Simulation summary

compound  method  remark  log10 of the backward rate constant in s⁻¹ (300 °C, per site at unit coverages)
the reaction Ti(CH3)2* + H* → Ti(CH3)* + CH4* on Si-terminated C49-TiSi2(021) (axes a < c < b)  harmonic transition-state theory on rev-vdW-DF2  this method missed its lab check on barriers; the barrier may be far too high, as the path may not begin at the reactant's lowest pose; the path may not begin at the reactant's pose  1.3